First-principles data

| Crystal | System | Functional | Remark | Alloy formation energy referenced to the corresponding MgCl2 and MgBr2 sheets [meV per atom] |
|---|---|---|---|---|
| Mg3Br5Cl | sheet | DFT-HSE06 | doubtful: it includes the strain energy of another functional's geometry | 2.502 |